DFT results

Task: estimate the r²SCAN result for Ti2ZrO6 [Cm, monoclinic] (remark: without LO-TO splitting).
Answer: highest zone-center phonon 807 cm-1

Q: What does r²SCAN give for SnKPS4 [P2_1/c, monoclinic] (remark: without LO-TO splitting)?
A: The highest zone-center phonon is 580 cm-1.

Q: What does r²SCAN+U give for V2AlScO6 [P1, triclinic] (remark: without LO-TO splitting)?
A: The highest zone-center phonon is 674 cm-1.

Q: What does r²SCAN+rVV10 give for WO2Cl2 [Pmc21] (remark: without LO-TO splitting)?
A: The highest zone-center phonon is 1002 cm-1.

Task: estimate the r²SCAN result for La2Hf2O7 (lanthanum hafnate) [P2_1, monoclinic] (remark: without LO-TO splitting).
Answer: highest zone-center phonon 781 cm-1
In the lab, La2Hf2O7 (pyrochlore, Fd-3m) shows a highest zone-centre phonon of 755 cm⁻¹ (powder, highest Raman-active mode, F2g, Raman spectroscopy).

Q: What does r²SCAN give for barite-type cesium perchlorate (remark: without LO-TO splitting)?
A: The highest zone-center phonon is 1180 cm-1.

Q: What does r²SCAN+U give for Fe15O16 [C2/m, monoclinic] (remark: has imaginary modes; without LO-TO splitting)?
A: The highest zone-center phonon is 656 cm-1.

Task: estimate the r²SCAN+rVV10 result for TeSe4 [Cc, monoclinic] (remark: without LO-TO splitting).
Answer: highest zone-center phonon 280 cm-1

Q: What does r²SCAN+rVV10 give for CdPtCl6 [P-31c] (remark: without LO-TO splitting)?
A: The highest zone-center phonon is 339 cm-1.

Task: estimate the r²SCAN result for AuAsO4 [C2/c] (remark: without LO-TO splitting).
Answer: highest zone-center phonon 864 cm-1

Task: estimate the r²SCAN result for BiAsO4 (bismuth arsenate) [P2_1/c, monoclinic] (remark: without LO-TO splitting).
Answer: highest zone-center phonon 846 cm-1

Q: What does r²SCAN+U give for KNiGa2(PO4)3·2H2O [C2/c, monoclinic] (remark: without LO-TO splitting)?
A: The highest zone-center phonon is 3568 cm-1.

Task: estimate the r²SCAN result for ScBiAg2S4 [P2/m, monoclinic] (remark: without LO-TO splitting).
Answer: highest zone-center phonon 275 cm-1

Task: estimate the PBEsol+U result for VIn2O5 [Pna2_1, orthorhombic] (remark: without LO-TO splitting).
Answer: highest zone-center phonon 769 cm-1

Q: What does r²SCAN give for Sr2ZnMoN4 [Pmmn] (remark: has imaginary modes; without LO-TO splitting)?
A: The highest zone-center phonon is 925 cm-1.

Task: estimate the r²SCAN result for BaZnO2 [P3121] (remark: without LO-TO splitting).
Answer: highest zone-center phonon 628 cm-1

Task: estimate the r²SCAN+U result for SnVO5P [P-1, triclinic] (remark: without LO-TO splitting).
Answer: highest zone-center phonon 1045 cm-1

Q: What does r²SCAN give for CuInZrSe3 [Cmcm] (remark: without LO-TO splitting)?
A: The highest zone-center phonon is 227 cm-1.

Task: estimate the r²SCAN+U result for triclinic nickel metavanadate (remark: without LO-TO splitting).
Answer: highest zone-center phonon 1004 cm-1

Task: estimate the r²SCAN result for Ni4Ti2HfSb4 [I-42m, tetragonal] (remark: without LO-TO splitting).
Answer: highest zone-center phonon 272 cm-1

Task: estimate the r²SCAN result for Ir7Mg4As6 [Im-3m, cubic] (remark: without LO-TO splitting).
Answer: highest zone-center phonon 281 cm-1

Q: What does r²SCAN+U give for NiGd2O4 [I4/mmm, tetragonal] (remark: has imaginary modes; without LO-TO splitting)?
A: The highest zone-center phonon is 763 cm-1.

Task: estimate the r²SCAN+rVV10 result for Zr2Cs3I9 [P6_3/mmc, hexagonal] (remark: without LO-TO splitting).
Answer: highest zone-center phonon 226 cm-1

Q: What does r²SCAN give for half-Heusler GaLiSi (remark: without LO-TO splitting)?
A: The highest zone-center phonon is 330 cm-1.

Task: estimate the r²SCAN+U result for Bi2FeF8 [C2/m] (remark: without LO-TO splitting).
Answer: highest zone-center phonon 521 cm-1

Task: estimate the r²SCAN result for ZnNa2B6O11 [C2/c, monoclinic] (remark: without LO-TO splitting).
Answer: highest zone-center phonon 1523 cm-1

Q: What does r²SCAN give for L21 SnNi2Mg (remark: without LO-TO splitting)?
A: The highest zone-center phonon is 289 cm-1.

Q: What does r²SCAN give for Ag2AlSbS4 [P1] (remark: without LO-TO splitting)?
A: The highest zone-center phonon is 461 cm-1.

Q: What does r²SCAN give for MoLa2O6 [C2/c, monoclinic] (remark: without LO-TO splitting)?
A: The highest zone-center phonon is 853 cm-1.

Task: estimate the r²SCAN+rVV10 result for Ag2SrSeS [I4cm, tetragonal] (remark: has imaginary modes; without LO-TO splitting).
Answer: highest zone-center phonon 222 cm-1

Task: estimate the r²SCAN result for LuBiO3 [C2/c] (remark: without LO-TO splitting).
Answer: highest zone-center phonon 635 cm-1

Task: estimate the r²SCAN+rVV10 result for Cs2Pd3Se4 [Fmmm] (remark: without LO-TO splitting).
Answer: highest zone-center phonon 249 cm-1